Simulation summary

TaMoS2Te2 in P3m1, point defect Se_S (site 2 of 4), 1/12 substitution / DFT (LDA) / density of states within about 0.4 eV of the Fermi energy: 0.566 states/eV per atom / total spin moment m_s of the cell: 0.004 Bohr magnetons / maximum site-projected spin moment: 0.001 Bohr magnetons